Calculated properties

With HSE06, we obtain for a (110) film of Sc2FePt (about 11 Å thick, with Cu for the outermost Fe) a vacuum work function of 3.85 eV.
With mBEEF, we obtain for a (101̄0)-oriented surface of Rh-Co compound Rh₂Co (P3̄m1) (9.1 Å thick layer) a vacuum work function of 4.74 eV.
With r2SCAN, we obtain for a (001)-oriented surface of Zr-Ga-Al compound ZrGa₂Al₃ (C2/c) (7.8 Å thick layer) a vacuum work function of 4.18 eV.
With PBEsol, we obtain for a (001)-oriented surface of Nb-Pt compound Nb₄Pt (C2/m) (8.2 Å thick layer) a vacuum work function of 3.79 eV.
Calculations on a slab cut parallel to the (112̄0) plane of TiTaZnC (titanium tantalum zinc carbide) (thickness t ≈ 9 Å (ordered-cell indices)) with HSE12s+SOC yield a vacuum work function of 3.21 eV.
With PBEsol, we obtain for a (100)-oriented surface of UIrSi₃ (uranium iridium silicide) (I4mm) (8.2 Å thick layer) a vacuum work function of 4.23 eV.
Calculations on a (100)-oriented surface of Ca-Mg-Y compound Ca₂Mg₅Y (I4/mmm) (10.7 Å thick layer) with HSE06 yield a vacuum work function of 3.32 eV.
With rMS-RPBEl, we obtain for a (110)-oriented surface of Mg-Sc-Zn-In compound MgScZnIn (F4̄3m) (21.6 Å thick layer) a vacuum work function of 4.00 eV.
With EV93, we obtain for a (010)-oriented surface of BaAs₃ (barium arsenide) (P2₁/c) (11.7 Å thick layer) a vacuum work function of 3.55 eV.
With PBEsol, we obtain for a (001)-oriented surface of Sc₄In₂O (scandium indium oxide) (I4/mmm) (7.5 Å thick layer) a vacuum work function of 3.60 eV.
Calculations on a (112̄0)-oriented surface of Co-Pt compound CoPt (R3m) (6.7 Å thick layer) with BEEF-vdW yield a vacuum work function of 5.04 eV.
With LDA, we obtain for a (010)-oriented surface of Ni-Ag-In compound NiAgIn₂ (Imm2) (10.8 Å thick layer) a vacuum work function of 4.54 eV.
With LDA, we obtain for a (100)-oriented surface of Zr-In-Al compound ZrIn₂Al (I4/mmm) (6.2 Å thick layer) a vacuum work function of 4.15 eV.
Calculations on the (11-20) surface of AuGa (P63/mmc) (9.6 Å film) with HSE06 yield a vacuum work function of 4.38 eV.
Calculations on a (110) film of VPd2Cu (about 8 Å thick, with Ni for the outermost Cu) with r2SCAN (remark: doubtful) yield a vacuum work function of 4.46 eV.
Calculations on a (001)-oriented surface of ZrCuGe (zirconium copper germanide) (Pnma) (3.7 Å thick layer) with r2SCAN yield a vacuum work function of 3.41 eV.
Calculations on the (110) surface of CoNiCu3 (I4mm) (5.3 Å film) with r2SCAN yield a vacuum work function of 4.65 eV.
With r2SCAN, we obtain for a (110)-oriented surface of Sc-V compound ScV₂ (I4/mmm) (6.7 Å thick layer) a vacuum work function of 4.03 eV.
With r2SCAN+rVV10, we obtain for the (110) surface of Fe5CoNi4 (P4/mmm) (5.2 Å film) a vacuum work function of 4.70 eV.
With HISS, we obtain for an atomically thin sheet of VPdTe₄ (vanadium palladium telluride) (remark: doubtful: this k-mesh is coarse for a metal) a vacuum work function of 4.76 eV.
Calculations on a (110)-oriented surface of Ta-Ni-Al compound TaNi₂Al (Fm3̄m) (10.5 Å thick layer) with MGGAC yield a vacuum work function of 4.59 eV.
Calculations on a (101̄0)-oriented surface of Sr-Pt-Bi compound Sr₆PtBi₂ (P6̄2m) (22.9 Å thick layer) with r2SCAN yield a vacuum work function of 2.39 eV.
Calculations on a (112̄0)-oriented surface of Zr₂ZnN (zirconium zinc nitride) (R3̄m) (6.5 Å thick layer) with PBEsol yield a vacuum work function of 3.13 eV.
With r2SCAN, we obtain for the (001) surface of V11Co (Immm) (6.1 Å film) a vacuum work function of 4.84 eV.